First-principles data

At the HSE06 + transition-state theory with a kT/h prefactor level, regular network Si-O bond near the interface of a-SiO2 with an a-La2O3 overlayer (2.7 Å into the amorphous SiO2 from interface 1, total charge 0, reaction: Si-O + HCl → Si-Cl + H-O) (remark: one path at one site in one model; may include a change elsewhere in the stack; not checked against measurements) shows a log10 of the ZPE-corrected forward rate constant in s⁻¹ at 125 °C of -24.9, a log10 of the ZPE-corrected forward rate constant in s⁻¹ at 400 °C of -9.2, a base-10 logarithm of the reverse rate constant (s⁻¹) including zero-point energy at 125 °C of -31.3 and a base-10 logarithm of the reverse rate constant (s⁻¹) including zero-point energy at 400 °C of -13.0.
At the rev-vdW-DF2 level, a cluster of 2 Mg atoms on the 2×1-reconstructed Si(100) surface with one H adsorbed on each dimer atom (unreacted with the surface) (remark: the same calculation in r2SCAN+rVV10 missed its lab check) shows a heaped or upright minus flat-lying energy difference of 0.11 eV.
According to transition-state theory with Eckart tunneling on ωB97M-V//ωB97X-D3(BJ), the gas-phase oxidative addition Pt(CH3)2(cod) + CH3CH2I → Pt(C2H5)(CH3)2(cod)I (cod: 1,5-cyclooctadiene) (remark: this method missed its lab check on rates; may be far slower at low pressure; backside and radical paths weren't searched) has a log10(k∞/cm³ molecule⁻¹ s⁻¹) at 100 °C of -37.0, a log10(k∞/cm³ molecule⁻¹ s⁻¹) at 200 °C of -32.4, a log10(k∞/cm³ molecule⁻¹ s⁻¹) at 300 °C of -29.4 and a log10(k∞/cm³ molecule⁻¹ s⁻¹) at 400 °C of -27.2.
At the r2SCAN level, a Ga atom (bonded to 5 O; to 4 O without the defect; 2.43 Å from the defect) at interstitial H (charge +1; as a hydroxyl; nearest metals Ga at 2.4 Å, Ga at 2.4 Å, Zn at 2.6 Å, Zn at 2.7 Å and In at 2.8 Å) in amorphous In-Ga-Zn-O (In:Ga:Zn = 1:2:1) (remark: not checked against measurements; a learned potential made the glass; without the cell's charged background, about 0.2 eV higher per unit of positive charge; with the core hole its sign may differ) shows a Ga 1s BE shift (initial state only) vs. mean Ga BE of the defect-free film of 0.15 eV and an initial-state Ga 1s core-level binding energy shift relative to the same atom in the defect-free structure of 0.16 eV.
According to r2SCAN, a Hf_Al-Hf_Al pair in corundum (aluminum(III) oxide) (in its lowest form at each charge) (remark: the supercell may bias an open shell's anisotropy; not checked against measurements) has a change in formation energy per unit tensile biaxial strain in the (001) plane for charge state -1 with the Fermi level at the valence band maximum of -662 meV/%, a lowest slope of formation energy vs. tensile strain among defect orientations, uniaxial stress along [100], charge -1, Fermi level at the valence band maximum of -272 meV/% and a max ∂E_form/∂ε for [100] uniaxial stress, tension positive, maximum taken over orientations, charge state q = -1, εF = VBM of -213 meV/%.
According to ωB97X-D3(BJ), gaseous W(CO)5(py) (name: pentacarbonyl(pyridine)tungsten) has a Hirshfeld charge on W of 0.02 e, a min. signed Hirshfeld charge on one CO ligand of -0.12 e, a Hirshfeld charge of the most positive CO ligand of -0.04 e and a Hirshfeld charge on the pyridine ligand of 0.26 e.
At the r2SCAN level, Si on In's site next to a vacancy of P in zinc-blende InP (F-43m) (charge 0, Cs symmetry, local vibrational mode: the 2nd highest of 6) shows a fractional contribution of the defect's silicon atom to the kinetic energy of the mode of 0.37, a kinetic energy distribution (KED) fraction for one phosphorus atom 2.38 Å from the defect's silicon of 0.20, a higher of the kinetic energy distribution (KED) fractions for the 2 phosphorus atoms 2.36 Å from the defect's silicon of 0.18, a fraction of the mode's kinetic energy on a P atom 2.36 Å from the defect's Si atom (smaller fraction of 2 such atoms) of 0.17 and an angular deviation from ⟨100⟩ of the motion of the silicon atom in the defect of 20 deg.
According to rev-vdW-DF2//r²SCAN+rVV10, the etch step CH3Cl(g) → CH3 (on 1 Ge) + Cl (on 1 Ge) (CH3Cl breaking its C-Cl bond) on bare Ge(111), with adatoms and rest atoms (2×2) (1.66 nm² cell) (remark: not checked against measurements) has a pre-reaction adsorption energy (negative = favorable) of -0.35 eV and an E(product) − E(separated reactants) of -1.72 eV.
According to HSE06, a Ti_Hf-V_O pair in zircon-type hafnium(IV) silicate (charge +1, spin 1/2, about Cs symmetry, nucleus: O with 1 Si at 1.62 Å, 1 Ti at 2.07 Å and 1 Hf at 2.29 Å, 2.07 Å from the atom with the most spin, mean of 2 alike) has an isotropic hyperfine interaction with the oxygen-17 nucleus of 5.18 MHz, an A_dip(¹⁷O) (A∥ = A_iso + 2A_dip) of -0.61 MHz, a Voronoi atomic spin population ρ of 0.003 electrons, a s contribution to the site's PAW-sphere spin magnetisation of -0.001 electrons and a local p-channel spin population (PAW-sphere projection) of -0.004 electrons.
According to PBEsol, a CuInP2Se6 monolayer with the CuInP2S6 prototype structure (at -2% biaxial strain, relaxed from a polar start, dipole pointing up) (remark: the same calculation in r2SCAN+rVV10 missed its lab check; another form is lower than the polar one) has an out-of-plane displacement of the mobile cation from the layer midplane, positive upward of 1.267 angstrom.
At the r²SCAN + T-matrix and Boltzmann transport level, Li_Ga in IGZO (R3m, #160) (ordered model, charge -2, no free-carrier scattering, 1e20 defects/cm³) (remark: this method missed its lab check on dopants that give free carriers; the defect's scattering is probably a little low; the real, disordered material conducts heat much less well) shows an average rate of phonon scattering by defects at 0.5 THz from bond-stiffness changes alone of 0.037 ns⁻¹.
According to harmonic transition-state theory on r²SCAN+rVV10//rev-vdW-DF2, the reaction SiICH3* → CH3* + SiI* on Si-terminated Mo5Si3(110) (remark: the same calculation in rev-vdW-DF2 missed its lab check on barriers) has a decadic logarithm of the forward rate coefficient in s⁻¹ at 200 °C of -4.6, a decadic logarithm of the forward rate coefficient in s⁻¹ at 300 °C of -1.7, a decadic logarithm of the forward rate coefficient in s⁻¹ at 400 °C of 0.4 and a base-10 logarithm of the per-site reverse rate constant in s⁻¹ at 300 °C and unit coverages of 0.9.
At the r²SCAN+rVV10 on rescaled r²SCAN geometries level, interstitial B in V2AlC (P63/mmc) (most stable site, B next to 3 Al and 3 V, B taken from B2H6 with release of H2) (remark: not checked against measurements) shows a solution energy E_sol excluding zero-point energy of 1.84 eV and a dissolution energy with r2SCAN zero-point correction of 1.48 eV.
According to rev-vdW-DF2, the surface reaction Ru(C2H5)Cl(CO)3* + H* ⟶ RuCl(CO)3* + C2H6* on the Al/Ru-terminated RuAl(110) slab (remark: this method missed its lab check; a ligand is bound by another atom than usual) has an E_act vs. separately adsorbed reactants of 2.10 eV.
At the PBEsol on r²SCAN geometries level, Y on W's site in amorphous W39Si23N38 (mean over sites) (remark: not checked against measurements; a learned potential made the glass; some hops don't start from their lowest state; sites were chosen for an easy hop of the host's atom) shows an Em (hop into adjacent W vacancy) of 1.26 eV.
According to harmonic transition-state theory on optB88-vdW//rev-vdW-DF2, the reaction Ru(CH2CHCHCH2)(CO)3* → Ru(CH2CHCHCH)(CO)3* + H* on Ru(0001) precovered with 1.9 CH2CHCHCH2 per nm² (1.59 nm² cell) (remark: the same calculation in rev-vdW-DF2 missed its lab check on clean surfaces' barriers; may be too fast, as any rise to the separated fragments isn't counted) has a common logarithm of the reaction probability per surface collision from the gas phase at 300 °C, layer blocking not included of 0.0.